DFT results

Al3 As5 B1 Ga1 (Imm2), (100) surface plane, 5.8 Å thick film / DFT-HSE06 / work function Φ 5.28 eV
silver tin antimonide (Ag6SnSb) (Pmm2) / DFT-PBEsol / volume 18.4 Å^3/atom